Simulation summary

Within r2SCAN+rVV10, AsFKRh (No. 123) is found to have a density of 4.72 g/cm³, a cohesive energy of 3.74 eV/atom and a states at Fermi level of 0.497 per eV per atom.
BaH3Rb (No. 129) was studied in DFT (r2SCAN), where its calculated least direct gap equals 3.63 eV.